First-principles data

compound & case & theory & remark & ΔE(∞), reactants and products each at infinite separation [eV] \\
\hline
gallium dangling bond back-bonded to three nitrogen atoms near the interface of Si3N4 on polar Al0.25Ga0.75N faces & 0.6 Å into the Al0.25Ga0.75N from interface 1, the metal face, (0001), of Al0.25Ga0.75N against Si3N4, total charge 0, reaction: among the atoms of Ga• + HF, a step that breaks Al-H and N-H and forms H-H & r²SCAN+rVV10 & one path at one site in one model; a carrier stays in the bands, so the reacting atoms have another charge; not checked against measurements & -0.45 \\